First-principles data

Compound & Symmetry & Case & Method & Remark & Result \\
\hline
tetragonal VPd14Ga & P4/mmm & - & SG4 & - & density of states within about 0.4 eV of the Fermi level 1.165 states/eV per atom \\
cubic HfPtNiZn & F-43m & point defect V_Pt[0], 32-atom cell & r2SCAN & - & density of states within about 0.4 eV of the Fermi level 0.559 states/eV per atom \\
tetragonal Ni2AuSn & I4/mmm & - & vdW-DF-C09 & - & density of states within about 0.4 eV of the Fermi level 0.581 states/eV per atom \\
tetragonal Ca2Zn3Ga4Al & P-4m2 & point defect Zn_i[0], 30-atom cell & r2SCAN & - & density of states within about 0.4 eV of the Fermi level 0.226 states/eV per atom \\
beta-MoGe2 & I4/mmm & point defect Sn_Ge, 1 in 18 & GAM & - & density of states within about 0.4 eV of the Fermi level 0.228 states/eV per atom \\
orthorhombic ZrIBr2 & Ama2 & point defect Cl_I, 1 in 8 & TM & doubtful: the cells may differ in a second way, such as a distortion that only some of them made, so their differences needn't come from the stated change & density of states within about 0.4 eV of the Fermi level 0.463 states/eV per atom \\
hexagonal SrMg3Ag2 & P6/mmm & point defect V_Ag[0], 36-atom cell & HSE12 & - & density of states within about 0.4 eV of the Fermi level 0.437 states/eV per atom \\
alpha′-Ag3In & Pm-3m & vanadium-for-Ag substitution, 1 in 24 & PBEsol & - & density of states within about 0.4 eV of the Fermi level 0.375 states/eV per atom; spin polarisation near the Fermi level 10.51 %; net spin moment of the cell 2.098 μB; largest spin moment on one atom 2.264 μB \\
monoclinic Ti6V2CN3 & Cm & - & BEEF-vdW & - & density of states within about 0.4 eV of the Fermi level 0.670 states/eV per atom \\
HfTi2C2N & I4mm & neutral C vacancy (next to 4 Hf and 2 Ti), 30-atom cell & PBEsol & - & density of states within about 0.4 eV of the Fermi level 0.265 states/eV per atom \\
tetragonal TiNb2Cu & P4mm & - & HSE06 & - & density of states within about 0.4 eV of the Fermi level 0.758 states/eV per atom \\
tetragonal YRuIn5 & P4/mmm & point defect Y_i[0], 28-atom cell & r2SCAN & - & density of states within about 0.4 eV of the Fermi level 0.379 states/eV per atom \\